Computed values

Crystal; Space group; System; Theory; Result
monoclinic SrSn(PO4)2; C2/c; p-type carriers; r²SCAN + spin-orbit coupling; "Seebeck coefficient at 900 K (doping 1e+18 per cm³) 782 μV/K; Seebeck coefficient at 900 K (doping 1e+19 per cm³) 584 μV/K; Seebeck coefficient at 900 K (doping 1e+20 per cm³) 386 μV/K; Seebeck coefficient at 900 K (doping 1e+21 per cm³) 196 μV/K"
orthorhombic YScO3 (yttrium scandate); Ibca; p-type carriers; HSE06 + spin-orbit coupling; "Seebeck coefficient at 900 K (doping 1e+18 per cm³) 818 μV/K; Seebeck coefficient at 900 K (doping 1e+19 per cm³) 620 μV/K; Seebeck coefficient at 900 K (doping 1e+20 per cm³) 421 μV/K; Seebeck coefficient at 900 K (doping 1e+21 per cm³) 224 μV/K"
orthorhombic SrV2O6 (strontium metavanadate); C222; conduction-band electrons; HSE06 + spin-orbit coupling; "Seebeck coefficient at 900 K (doping 1e+18 per cm³) -789 μV/K; Seebeck coefficient at 900 K (doping 1e+19 per cm³) -590 μV/K; Seebeck coefficient at 900 K (doping 1e+20 per cm³) -392 μV/K; Seebeck coefficient at 900 K (doping 1e+21 per cm³) -193 μV/K"
orthorhombic ordered ZnTe0.8S0.2; Imm2; p-type carriers; HSE06 + spin-orbit coupling; "Seebeck coefficient at 900 K (doping 1e+18 per cm³) 573 μV/K; Seebeck coefficient at 900 K (doping 1e+19 per cm³) 376 μV/K; Seebeck coefficient at 900 K (doping 1e+20 per cm³) 187 μV/K; Seebeck coefficient at 900 K (doping 1e+21 per cm³) 74 μV/K"
monoclinic TlBS3; P2_1/c; p-type carriers; r²SCAN + spin-orbit coupling; "Seebeck coefficient at 900 K (doping 1e+18 per cm³) 707 μV/K; Seebeck coefficient at 900 K (doping 1e+19 per cm³) 509 μV/K; Seebeck coefficient at 900 K (doping 1e+20 per cm³) 313 μV/K; Seebeck coefficient at 900 K (doping 1e+21 per cm³) 135 μV/K"
LiY(CN2)2; Pbcn; electrons; r²SCAN + spin-orbit coupling; "Seebeck coefficient at 900 K (doping 1e+18 per cm³) -799 μV/K; Seebeck coefficient at 900 K (doping 1e+19 per cm³) -600 μV/K; Seebeck coefficient at 900 K (doping 1e+20 per cm³) -403 μV/K; Seebeck coefficient at 900 K (doping 1e+21 per cm³) -209 μV/K"
delafossite PrCuO2; -; p-type carriers; r²SCAN + spin-orbit coupling; "Seebeck coefficient at 900 K (doping 1e+18 per cm³) 911 μV/K; Seebeck coefficient at 900 K (doping 1e+19 per cm³) 713 μV/K; Seebeck coefficient at 900 K (doping 1e+20 per cm³) 515 μV/K; Seebeck coefficient at 900 K (doping 1e+21 per cm³) 319 μV/K"
tri-alpha-PbO2-type zinc tantalate; -; conduction-band electrons; HSE06 + spin-orbit coupling; "Seebeck coefficient at 900 K (doping 1e+18 per cm³) -745 μV/K; Seebeck coefficient at 900 K (doping 1e+19 per cm³) -547 μV/K; Seebeck coefficient at 900 K (doping 1e+20 per cm³) -350 μV/K; Seebeck coefficient at 900 K (doping 1e+21 per cm³) -164 μV/K"
rhombohedral CuSbS3; R-3; conduction-band electrons; HSE06 + spin-orbit coupling; "Seebeck coefficient at 900 K (doping 1e+18 per cm³) -420 μV/K; Seebeck coefficient at 900 K (doping 1e+19 per cm³) -358 μV/K; Seebeck coefficient at 900 K (doping 1e+20 per cm³) -194 μV/K; Seebeck coefficient at 900 K (doping 1e+21 per cm³) -76 μV/K"
trigonal BaAg2Se2; P-3m1; conduction-band electrons; r²SCAN + spin-orbit coupling; "Seebeck coefficient at 900 K (doping 1e+18 per cm³) -408 μV/K; Seebeck coefficient at 900 K (doping 1e+19 per cm³) -220 μV/K; Seebeck coefficient at 900 K (doping 1e+20 per cm³) -83 μV/K"
Sc2WO6; P42/mnm; electrons; HSE06 + spin-orbit coupling; "Seebeck coefficient at 900 K (doping 1e+18 per cm³) -762 μV/K; Seebeck coefficient at 900 K (doping 1e+19 per cm³) -564 μV/K; Seebeck coefficient at 900 K (doping 1e+20 per cm³) -366 μV/K; Seebeck coefficient at 900 K (doping 1e+21 per cm³) -171 μV/K"
monoclinic Ba3Ta2S8; P2/m; conduction-band electrons; HSE06 + spin-orbit coupling; "Seebeck coefficient at 900 K (doping 1e+18 per cm³) -553 μV/K; Seebeck coefficient at 900 K (doping 1e+19 per cm³) -356 μV/K; Seebeck coefficient at 900 K (doping 1e+20 per cm³) -170 μV/K; Seebeck coefficient at 900 K (doping 1e+21 per cm³) -24 μV/K"
In2Se2S; I41md; holes; HSE06 + spin-orbit coupling; "Seebeck coefficient at 900 K (doping 1e+18 per cm³) 716 μV/K; Seebeck coefficient at 900 K (doping 1e+19 per cm³) 518 μV/K; Seebeck coefficient at 900 K (doping 1e+20 per cm³) 324 μV/K; Seebeck coefficient at 900 K (doping 1e+21 per cm³) 142 μV/K"
orthorhombic Ag5(AsO4)F2; Amm2; p-type carriers; HSE06 + spin-orbit coupling; "Seebeck coefficient at 900 K (doping 1e+18 per cm³) 671 μV/K; Seebeck coefficient at 900 K (doping 1e+19 per cm³) 567 μV/K; Seebeck coefficient at 900 K (doping 1e+20 per cm³) 369 μV/K; Seebeck coefficient at 900 K (doping 1e+21 per cm³) 169 μV/K"
orthorhombic SbN2F5; Immm; conduction-band electrons; r²SCAN + spin-orbit coupling; "Seebeck coefficient at 900 K (doping 1e+18 per cm³) -693 μV/K; Seebeck coefficient at 900 K (doping 1e+19 per cm³) -495 μV/K; Seebeck coefficient at 900 K (doping 1e+20 per cm³) -300 μV/K; Seebeck coefficient at 900 K (doping 1e+21 per cm³) -128 μV/K"
monoclinic Li2SnSe3; Cc; p-type carriers; HSE06 + spin-orbit coupling; "Seebeck coefficient at 900 K (doping 1e+18 per cm³) 678 μV/K; Seebeck coefficient at 900 K (doping 1e+19 per cm³) 480 μV/K; Seebeck coefficient at 900 K (doping 1e+20 per cm³) 288 μV/K; Seebeck coefficient at 900 K (doping 1e+21 per cm³) 122 μV/K"
monoclinic AgBiO2; P2_1/m; p-type carriers; r²SCAN + spin-orbit coupling; "Seebeck coefficient at 900 K (doping 1e+18 per cm³) 788 μV/K; Seebeck coefficient at 900 K (doping 1e+19 per cm³) 592 μV/K; Seebeck coefficient at 900 K (doping 1e+20 per cm³) 395 μV/K; Seebeck coefficient at 900 K (doping 1e+21 per cm³) 204 μV/K"
rhombohedral Ca2AsI; R-3m; conduction-band electrons; r²SCAN + spin-orbit coupling; "Seebeck coefficient at 900 K (doping 1e+18 per cm³) -651 μV/K; Seebeck coefficient at 900 K (doping 1e+19 per cm³) -453 μV/K; Seebeck coefficient at 900 K (doping 1e+20 per cm³) -260 μV/K; Seebeck coefficient at 900 K (doping 1e+21 per cm³) -97 μV/K"
orthorhombic PbTi2O5; Pmmn; conduction-band electrons; HSE06 + spin-orbit coupling; "Seebeck coefficient at 900 K (doping 1e+18 per cm³) -723 μV/K; Seebeck coefficient at 900 K (doping 1e+19 per cm³) -524 μV/K; Seebeck coefficient at 900 K (doping 1e+20 per cm³) -326 μV/K; Seebeck coefficient at 900 K (doping 1e+21 per cm³) -130 μV/K"
BaSrTiS4; P21/m; holes; HSE06 + spin-orbit coupling; "Seebeck coefficient at 900 K (doping 1e+18 per cm³) 733 μV/K; Seebeck coefficient at 900 K (doping 1e+19 per cm³) 535 μV/K; Seebeck coefficient at 900 K (doping 1e+20 per cm³) 336 μV/K; Seebeck coefficient at 900 K (doping 1e+21 per cm³) 140 μV/K"
tetragonal In2TeSe4; I4/m; p-type carriers; HSE06 + spin-orbit coupling; "Seebeck coefficient at 900 K (doping 1e+18 per cm³) 809 μV/K; Seebeck coefficient at 900 K (doping 1e+19 per cm³) 611 μV/K; Seebeck coefficient at 900 K (doping 1e+20 per cm³) 413 μV/K; Seebeck coefficient at 900 K (doping 1e+21 per cm³) 214 μV/K"
orthorhombic BaBi2O6; Fddd; conduction-band electrons; HSE06 + spin-orbit coupling; "Seebeck coefficient at 900 K (doping 1e+18 per cm³) -538 μV/K; Seebeck coefficient at 900 K (doping 1e+19 per cm³) -342 μV/K; Seebeck coefficient at 900 K (doping 1e+20 per cm³) -160 μV/K"
tetragonal In2GeTe4; I-4; conduction-band electrons; HSE06 + spin-orbit coupling; "Seebeck coefficient at 900 K (doping 1e+18 per cm³) -454 μV/K; Seebeck coefficient at 900 K (doping 1e+19 per cm³) -523 μV/K; Seebeck coefficient at 900 K (doping 1e+20 per cm³) -332 μV/K; Seebeck coefficient at 900 K (doping 1e+21 per cm³) -150 μV/K"
tetragonal PrSF; P4/nmm; p-type carriers; HSE06; "Seebeck coefficient at 900 K (doping 1e+18 per cm³) 717 μV/K; Seebeck coefficient at 900 K (doping 1e+19 per cm³) 519 μV/K; Seebeck coefficient at 900 K (doping 1e+20 per cm³) 324 μV/K; Seebeck coefficient at 900 K (doping 1e+21 per cm³) 151 μV/K"